| Formula | Symmetry | Functional | Calculated largest energy gap near the Fermi level [eV] | Calculated occupied-unoccupied gap [eV] |
|---|---|---|---|---|
| SrCuW2O8 | P-1 | r2SCAN+rVV10 | 1.400 | 1.028 |